DFT results

1. hexagonal Li9Ge4 [P6_3/mmc, No. 194], [0001] axis strained uniaxially by -2.4%: PET-MAD-S 1.6 (machine-learned potential) energy relative to the unstrained structure 3.380 meV/atom, longitudinal stress in uniaxial tension (+) or compression (−) -2.993 GPa
2. RuFe2Co [P4/mmm]: SevenNet-0 (machine-learned potential) (remark: doubtful: it relaxed to a cell whose proportions differ from the given one's by over 8%) compression modulus 184 GPa